Computed values

3C-silicon carbide (F-43m, #216), (C_Si–H_i) defect complex, 3C polytype, charge 0, C3v symmetry, local vibrational mode: the highest of 5, mainly a stretch of C-H by r²SCAN (remark: rough, as the stretch pulls hard on its neighbours) → deuterium isotopic shift Δν in the harmonic approximation (D substituted for the defect H) -762.3 cm⁻¹, harmonic frequency ratio r = ω(H)/ω(D) for deuterium substitution of the defect's hydrogen 1.364, harmonic wavenumber shift on replacing ¹²C with ¹³C at a neighboring site 1.10 Å from the defect H atom -7.6 cm⁻¹
amorphous In-Zn oxide (In:Zn = 5:1), 14 non-hydroxyl O atoms (those within 4 Å of the defect) at interstitial H (charge +1; as a hydroxyl; nearest metals Zn at 2.5 Å, In at 2.6 Å, In at 2.7 Å, In at 2.9 Å and In at 3.1 Å) by r²SCAN (remark: not checked against measurements; a learned potential made the glass; without the cell's charged background, about 0.2 eV higher per unit of positive charge) → mean initial-state O 1s core-level shift (CLS) in binding energy vs. the same atoms without the defect 0.03 eV
V_Si close to the interface between nitrided SiO2 and the polar faces of 4H-SiC, 1.3 Å into the 4H-SiC from interface 2, the C face, (000-1), of 4H-SiC against nitrided SiO2, at a site bonded to 2 C + 2 N by TASK (remark: one site in one model; a metastable level in HSE06; the defect moves or rebonds away from this site; includes a wider rearrangement of the stack; not converged with the cell's size; the same calculation in HSE06 missed its lab check) → thermodynamic charge-state transition energy (+2/+1) measured from the valence band top of 4H-SiC 1.38 eV, thermodynamic charge-state transition energy (+1/0) measured from the valence band top of 4H-SiC 0.98 eV
diniobium nitride (P-31m, #162), point defect C_i, C takes a site of N and pushes that atom out, under 1 bar each of CH4 and H2, if no compound forms by PBEsol on rescaled r²SCAN geometries (remark: not checked against measurements; the lowest interstitial has a host atom off its site, which may take a high barrier to reach; in the undisturbed crystal it would dissolve less, bind to vacancies more strongly and perhaps move faster; beyond the dilute limit, so only a formal value) → log10 of the equilibrium concentration of dissolved C in atoms per host atom at 100 °C -0.3, log10 of the equilibrium concentration of dissolved C in atoms per host atom at 400 °C 2.3, log10 of the equilibrium concentration of dissolved C in atoms per host atom at 800 °C 3.7
the first intermediate in the aqueous oxidation of the Si-H bond of SiH(NH2)2-H (a cluster model of hydrogen-rich nitride or polysilazane) by HO2⁻, 3 further explicit waters, etchant at 1 mol/L, multistep oxidation; at this point: adduct by B3LYP-D4/C-PCM → distance between the central Si and the leaving H 1.508 Å, new Si–O bond length 1.814 Å, angle between the newly formed bond and the leaving-group bond 91 degrees
tantalum nitride (P-62m, #189), gold diffusion via vacancies, on Ta's site, paired with a vacancy of Ta by optB86b-vdW on r²SCAN geometries (remark: not checked against measurements; activation energies built on it missed their lab check) → migration energy along [001] 4.02 eV, upper bound on the 3D migration barrier 6.15 eV, peak energy of the highest impurity–vacancy exchange step, measured from the most strongly bound impurity–vacancy pair 4.00 eV
single Ge vacancy in the near-interface region of HfO2 on (001)-oriented Ge, 1.8 Å into the Ge from interface 1, the upper (001) face of Ge against HfO2, at a site bonded to 4 Ge by r²SCAN (remark: one site in one model; the defect moves or rebonds away from this site; includes a wider rearrangement of the stack; not converged with the cell's size; the same calculation in HSE06 missed its lab check) → disproportionation energy U_eff for 2 D^q → D^(q+1) + D^(q−1), q = +2 0.89 eV, disproportionation energy U_eff for 2 D^q → D^(q+1) + D^(q−1), q = +1 0.73 eV
indium phosphide, point defect Ge_P, charge 0, spin 1/2, about C1 symmetry, nucleus: P with 4 In at 2.56 to 2.59 Å, 4.11 Å from the atom with the most spin by PBEsol on HSE06 geometries (remark: sensitive to the k-mesh) → spin density integrated over the atom's Voronoi cell 0.059 electrons
rearranged bare monoclinic ZrO2(001) after adsorption of 16.8 HF/nm², 1.07 nm² cell by rev-vdW-DF2//r²SCAN+rVV10 (remark: a rebuilt layer, which a real surface needn't reach) → E_vac(modified) − E_vac(unmodified), each relative to the potential deep in the slab -0.17 eV
H-terminated Si(100)-(2×1) with one H per dimer atom, reaction Si-H* + MgCp2 → Si-C5H5* + MgH(C5H5) (ligand's swap with surface hydrogen), 1.18 nm² cell by HSE06-D3(BJ)//r²SCAN+rVV10 (remark: not checked against measurements) → barrier height ΔE‡ referenced to the adsorbed reactant state 1.57 eV, transition-state energy relative to the separated reactants 0.95 eV, reverse barrier from the adsorbed products 0.26 eV, overall kinetic barrier (largest E_later − E_earlier over all pairs of states, counting desorption) 1.66 eV
As-site Ga near the Al2O3/GaAs(001) interface with arsenic-terminated GaAs, 1.5 Å into the GaAs from interface 2, the lower As-terminated (001) face of GaAs against Al2O3, at a site bonded to 1 Al + 1 As + 2 Ga by HSE (remark: one site in one model; this method missed its lab check) → isotropic part of the 69Ga hyperfine tensor at the atom with the largest spin, charge state +1 -130.4 MHz
amorphous Ga2O3, H atom (neighbours Ga at 1.55 Å (which has 4 O); nearest O at 2.52 and 2.56 Å) at an O vacancy with one H 3.0 Å away (charge 0; as H on metal; the missing O was bonded to 3 Ga; the metals nearest to the vacant site are Ga at 1.2 Å, Ga at 1.8 Å, Ga at 2.5 Å, Ga at 3.1 Å and Ga at 3.2 Å) by r²SCAN (remark: not checked against measurements; a learned potential made the glass; this form is never the stable one in HSE06) → isotropic hyperfine coupling a_iso(¹H) 19.1 MHz, weakest principal hyperfine coupling to the hydrogen-1 nucleus 16.8 MHz, principal value of A(¹H) with the second-largest magnitude 18.1 MHz, ¹H HFCC (largest-magnitude principal component) 22.3 MHz